When the elementary step cyclo[CH(O)CHCHCHCHCH]* → cyclo[CCHCHCH(O)CHCH]* + H* on the Ir(100) surface is calculated with harmonic transition-state theory on r²SCAN+rVV10//rev-vdW-DF2 (remark: the same calculation in rev-vdW-DF2 missed its lab check on barriers), the log10 of the forward rate constant in s⁻¹ (200 °C) is 7.9, the log10 of the forward rate constant in s⁻¹ (300 °C) is 8.7, the log10 of the forward rate constant in s⁻¹ (400 °C) is 9.2 and the log10 of the backward rate constant in s⁻¹ (300 °C, per site at unit coverages) is 6.7.
When the surface reaction H2O(ads) + I(ads) → HI(ads) + OH(ads) on Co/Si-terminated CoSi2(110) is calculated with harmonic transition-state theory on r²SCAN+rVV10//rev-vdW-DF2 (remark: the same calculation in rev-vdW-DF2 missed its lab check on barriers), the log10 of the forward rate constant in s⁻¹ (200 °C, per site at unit coverages) is 5.0, the log10 of the forward rate constant in s⁻¹ (300 °C, per site at unit coverages) is 6.1, the log10 of the forward rate constant in s⁻¹ (400 °C, per site at unit coverages) is 6.9 and the log10 of the backward rate constant in s⁻¹ (300 °C, per site at unit coverages) is 11.2.
We ran harmonic transition-state theory on r²SCAN+rVV10//rev-vdW-DF2 on the reaction Ru(dmbd)(CO)3* + O* → Ru(CH3C(CH2)C(CH2)CH2)(CO)3* + OH* on Ru(10-15) (dmbd: 2,3-dimethylbutadiene) (remark: the same calculation in rev-vdW-DF2 missed its lab check on barriers) and found that its log10 of the forward rate constant in s⁻¹ (200 °C, per site at unit coverages) is -3.8, its log10 of the forward rate constant in s⁻¹ (300 °C, per site at unit coverages) is -0.9, its log10 of the forward rate constant in s⁻¹ (400 °C, per site at unit coverages) is 1.2 and its log10 of the backward rate constant in s⁻¹ (300 °C, per site at unit coverages) is 0.0.
We ran harmonic transition-state theory on optB88-vdW//rev-vdW-DF2 on the reaction HfH(NH2)CpCl* → HfH(NH2)(Cp)* + Cl* on Hf/N-terminated HfN(100) (remark: the same calculation in rev-vdW-DF2 missed its lab check on barriers) and found that its log10 of the forward rate constant in s⁻¹ (200 °C) is 9.1, its log10 of the forward rate constant in s⁻¹ (300 °C) is 9.8, its log10 of the forward rate constant in s⁻¹ (400 °C) is 10.3 and its log10 of the backward rate constant in s⁻¹ (300 °C, per site at unit coverages) is 10.9.